PBEsol predicts that PbBr2 in P42/mnm (+1% biaxial strain in the (001) plane, other dimensions held) (remark: without LO-TO splitting) has a highest zone-center phonon frequency of 144 cm-1.
HSE06 predicts that double perovskite Ba2MnMoO6 in No. 225 has a computed band gap of 1.6 eV.